Calculated properties

Q: What does HSE06 ΔSCF on r2SCAN+rVV10 geometries give for a C atom (bonded to 3 H and N; C-N 1.45 Å) of intact adsorbed ZrCp(NMe2)3 on clean α-Al2O3(0001) surface (0.73 nm⁻² coverage) (remark: its lab check passed, but had no case like this; partly dissociated, with a bond stretched by over 18%; at best metastable, as a reacted form is lower)?
A: The C 1s core-level binding energy (CLBE, from the surface's pre-adsorption vacuum level, aligned to one measured peak) is 291.03 eV.

Q: What does B3LYP-D4/C-PCM with no outer waters give for the [Ru(NH3)2(OH)(H2O)3]⁺ cation in water (geometry: octahedral, multiplicity: 1)?
A: The ruthenium–nitrogen bond distance for the ammine ligand is 2.103 Å, the Ru–O(hydroxo) bond length is 2.079 Å, the length of the shortest Ru–OH₂ bond is 2.207 Å and the length of the longest ruthenium–water bond is 2.227 Å.